{"formula": "ordered Zr0.25Ti0.75Si0.75Ge0.25", "sg": "Pm, No. 6", "case": "(001)-plane biaxial strain: -1.2%", "xc": "r2SCAN", "atomic volume [Å³/atom]": 15.6}
{"formula": "SnGe4Si7", "sg": "Cm, No. 8", "xc": "PET-MAD-S 1.6 (machine-learned potential)", "atomic volume [Å³/atom]": 22.1}
{"formula": "Cd2STe", "sg": "P4/mmm", "xc": "PBE", "remark": "doubtful", "atomic volume [Å³/atom]": 24.8}
{"formula": "Al3Cu2Ni", "sg": "Fmm2, No. 42", "xc": "SevenNet-l3i5 (machine-learned potential)", "remark": "doubtful: it relaxed to a cell whose proportions differ from the given one's by over 8%", "atomic volume [Å³/atom]": 13.8}